Simulation summary

| crystal | system | theory | remark | result |
|---|---|---|---|---|
| a-InGaZnO4 at a low density of 5.24 g/cm³ | H atom (neighbours Ga at 1.58 Å (which has 3 O); nearest O at 2.70 and 2.77 Å; H at 2.23 Å) at an O vacancy holding two H (charge 0; as two H on metals; the missing O was bonded to 2 In and 1 Ga; nearest metals Ga at 1.8 Å, In at 2.3 Å, In at 2.4 Å, Ga at 3.2 Å and Ga at 3.4 Å) | LAK on r2SCAN geometries | such values missed their lab check, which had only other elements; a learned potential made the glass | nuclear quadrupole coupling constant C_Q of ²H 0.080 MHz; quadrupolar asymmetry parameter ηQ 0.04 |
| methylated a-SiO2 slab modeling SiOCH, bearing 2.8 Si-CH3 groups and 1.4 OH groups per nm² | reaction C2F3O2* + H2 → CF3COOH + H* at a full inhibitor layer of CF3COOH (bound by CF3COOH + OH* → C2O2F3* + H2O; 0.7 per nm²), 10 Pa gas pressure, 1.45 nm² cell | transition-state theory on ωB97M-V//r2SCAN+rVV10 | r2SCAN+rVV10 missed its lab check on layers' densities and losses; one patch of a glass that a learned potential made; the slab may have a lower form | log10 of the net turnover frequency in s⁻¹ at 150 °C, neglecting competing reactions -21.7; log10 of the net turnover frequency in s⁻¹ at 250 °C, neglecting competing reactions -17.2; log10 of the net turnover frequency in s⁻¹ at 350 °C, neglecting competing reactions -14.1; log10 of the net turnover frequency in s⁻¹ at 450 °C, neglecting competing reactions -11.9 |
| non-polar Pbcn phase of HfO2 with 6.25% of the cations replaced by Ce | εxx = εyy = -3% referred to the polar phase's (001) plane, this phase's own lowest-energy orientation, one SQS realization, Hf30Ce2O64 | GGA-PBEsol | not checked against measurements | shortest pseudocubic lattice parameter 4.894 angstrom; middle pseudocubic lattice parameter 5.090 angstrom; longest pseudocubic lattice parameter 5.796 angstrom |
| perovskite polymorph of SrTiO3 | I4/mcm, cell relaxed at zero pressure, pseudocubic frame with a ≤ b ≤ c | LDA | this method missed its lab check | lattice parameter a 3.844 angstrom; unit-cell edge length b 3.844 angstrom; c lattice parameter 3.874 angstrom; V per formula unit 57.23 Å^3 |